Crystal	Symmetry	Functional	Formation enthalpy [eV atom⁻¹]	observed
orthorhombic Y2W3O12	Pbcn	HSE06	-2.72	formation enthalpy = -4740 kJ/mol
Tc₃Fe₁₃	Amm2	r2SCAN	0.06	-
Sr₂CuZn₂P₃	P6₃/mmc	r2SCAN	-0.89	-
GaAlAsP	R3m	HSE06	-0.58	-
MgCd₄S₅	I-4	HSE06+D3	-0.91	-
DyGa₃	Pm-3m	r2SCAN	-0.56	-
Ti₂NbAl	Cmcm	r2SCAN	-0.30	-
AuPO₄	C2/c	r2SCAN	-1.44	-
SmTh₃Sn₁₂	P4/mmm	r2SCAN	-0.43	-
NaBaLaWO₆	Pnnn	r2SCAN	-2.86	-
Ti5CuGa3	P63/mcm	PBEsol	-0.40	-
Pb₄Hf₃TeO₁₃	R3m	r2SCAN	-2.36	-